rev-vdW-DF2 run on Ta3Mo8 (C2/m), (110) surface, 8.3 Å film (remark: doubtful: it includes the strain energy of another functional's geometry) finished: surface energy = 3.49 J/m2
DFT-LDA run on HfTaTi2Se8 (C2/m) (remark: doubtful: it includes the strain energy of another functional's geometry) finished: energy of formation = -1.12 eV/atom
PET-OMat-S (machine-learned potential) run on LaInF6 (Fm-3m, #225), neutral hydrogen interstitial (H_i), 32-atom supercell, elemental reference states finished: defect formation energy = 2.27 eV
r²SCAN run on Sr12AgPt3 (R-3, #148) finished: density = 4.107 g/cm³, mean distance to the nearest neighbour = 3.016 Å, lattice constant a = 7.517 Å, lattice constant c = 43.25 Å, mean distance from Pt to its 6 nearest neighbours = 3.014 Å, mean distance from Ag to its 6 nearest neighbours = 3.182 Å
r²SCAN+rVV10 run on La4Cu2O (I4/mmm, #139), (100) surface plane, slab thickness = 4.9 Å finished: theoretical band gap = 0.00 eV
HSE run on Nb3W4Mo (P4mm, #99) (remark: doubtful: it includes the strain energy of another functional's geometry) finished: energy of formation = -0.03 eV/atom
HSE run on Sc2ZrGa2, film with its surfaces parallel to the (101) planes, slab thickness of about 12 Å, indexed in the ordered cell, Ga atoms nearest the surface replaced with Sn finished: density of states within about 0.2 eV of the Fermi level = 0.682 states/eV per atom
WC run on Sn2HfF8 (C2/m, #12), isolated sheet, thickness of 2 layers finished: electron affinity = 2.05 eV
HSE run on GaB4P5 (R3m, #160) finished: density of states within about 0.4 eV of the Fermi level = 0.039 states/eV per atom
GGA-PBEsol run on kagome-staircase nickel orthovanadate, substitutional nitrogen impurity at the oxygen site (N_O) (site 2 of 3), 1-in-16 replacement finished: net spin moment of the cell = 11 μB, largest spin moment on one atom = 1.466 μB
HSE run on Mg2CdHgSe4 (P3m1, #156), (11-20) surface plane, slab thickness = 4.3 Å finished: theoretical smallest direct gap = 3.101 eV
r²SCAN run on SnZnO2 (Pm, #6), (010) surface plane, slab thickness = 11.9 Å finished: mean distance to the nearest neighbour = 1.992 Å, distance between the film's outermost nuclei = 10.44 Å, shortest distance between two atoms = 1.883 Å